Computed values

non-crystalline Co₇₇Ta₁₅Cr₈ was studied in r2SCAN (remark: a learned potential made the glass), where its mass density equals 10.520 g/cm³, its mean coordination number ⟨r⟩ equals 12.64, its avg. bond length equals 2.591 Å and its formation energy relative to the pure elements equals 0.110 eV/atom. Within r2SCAN+rVV10, 35.7La₂O₃-57.1HfO₂-7.1Bi₂O₃ glass (mol%) (remark: a learned potential made the glass) is found to have a vibrational specific heat (harmonic, T = 500 K) of 0.329 kJ/(kg K) and a vibrational specific heat (harmonic, T = 600 K) of 0.337 kJ/(kg K). amorphous W41N33Al13Ir13 was studied in r2SCAN (remark: a learned potential made the glass), where its specific electrical resistance at room temperature (Kubo-Greenwood) equals 343 μΩ cm. Within r2SCAN+rVV10, 54.3ZrO₂-30.9HfO₂-6.4Lu₂O₃-8.5TiO₂ glass (mol%) (remark: a learned potential made the glass; this method failed its lab check; its conductivities tend to be low) is found to have an AF thermal conductivity at 100 K of 0.431 W/(m K), an AF thermal conductivity at 150 K of 0.612 W/(m K), an AF thermal conductivity at 200 K of 0.745 W/(m K), an AF thermal conductivity at 250 K of 0.840 W/(m K), an AF thermal conductivity at 400 K of 0.990 W/(m K) and an AF thermal conductivity at 500 K of 1.04 W/(m K). Within HSE06, Au on Hf's site in amorphous HfO2 (mean over sites) (remark: this method failed its lab check; a learned potential made the glass) is found to have an effective correlation energy U for charge state -2 of -0.29 eV. Within HSE06, Si₀.₃₅Al₀.₂₃Sc₀.₂₃Y₀.₁₉O₁.₅₀₅N₀.₁₁₃ glass (remark: a learned potential made the glass) is found to have a theoretical gap with tail states of 5.000 eV. Within r2SCAN+rVV10, Al₀.₅₈La₀.₃₆B₀.₀₆O₀.₇₆₆N₀.₄₉ glass (remark: a learned potential made the glass) is found to have a mass density of 4.565 g/cm³, a Young's modulus (Y) of 106.918 GPa, an average cation coordination number of 4.873, an avg. bond length of 2.155 Å and a formation energy relative to the pure elements of -2.560 eV/atom. Al₀.₅₆Hf₀.₂₉La₀.₁₅O₁.₃₄₄N₀.₂₀₁ glass was studied in r2SCAN+rVV10 (remark: a learned potential made the glass), where its minimum thermal conductivity κ_min at room temperature from the Cahill model equals 1.0 W/(m K), its Cahill–Pohl κ_min(T → ∞) equals 1.2 W/(m K), its longitudinal sound velocity v_l equals 5.55 km s⁻¹ and its transverse sound velocity equals 2.92 km s⁻¹. Within r2SCAN+rVV10, 46.2HfO₂-38.5TiO₂-9.9La₂O₃-5.5SiO₂ glass (mol%) (remark: a learned potential made the glass) is found to have a minimum thermal conductivity κ_min at room temperature from the Cahill model of 0.91 W/(m K), a Cahill–Pohl κ_min(T → ∞) of 1.0 W/(m K), a longitudinal sound velocity v_l of 4.83 km s⁻¹ and a transverse sound velocity of 2.51 km s⁻¹. amorphous Si47H29N18C6 at 2.487 g/cm³ was studied in r2SCAN+rVV10 (remark: a learned potential made the glass; this method failed its lab check; its conductivities tend to be low), where its k_AF (T = 300 K) equals 0.789 W/(m K) and its thermal diffusivity α at room temperature equals 0.391 mm²/s. Within r2SCAN, 48SrO-35SiO₂-17MgO glass (mol%) (remark: a learned potential made the glass) is found to have an energy of formation (E_form) of -3.120 eV/atom. 80.2In₂O₃-19.8HfO₂ glass (mol%) was studied in r2SCAN (remark: a learned potential made the glass), where its static k value equals 17.073.